evGW0@PBEsol gives hafnium oxide (No. 31) (+1.12% shear strain between [100] and [010]) a calculated band gap of 5.8 eV. Experiment gives unstrained HfO2 (phase not stated) a band gap of 5.8 eV (approximate).

GGA-PBEsol predicts that Mg2Cd2ZnTe5 (No. 160) (remark: without LO-TO splitting) has a highest zone-center phonon frequency of 276 cm⁻¹.

AK13 predicts that Cd2BeS2Te (No. 119) has a hole mass (harmonic mean over directions) of 0.595 m_e.

HISS gives Au3Sn6BiSb2 (No. 12) (+1.5% uniaxial strain along [001], other dimensions held) a density of states within about 0.4 eV of the Fermi level of 0.380 states/eV per atom, an energy relative to the unstrained cell of 1.689 meV/atom and a uniaxial stress, positive in tension of 1.262 GPa.